Computed values

formula  symmetry  functional  remark  ΔH_mix relative to CaTiO₃ (I4/mcm) and CaTiS₃ (I4/mcm) [meV atom⁻¹]
Ca₂OS₅Ti₂  Fmm2, no. 42  r²SCAN  doubtful: the cell and its end members may not have kept one structure  54.31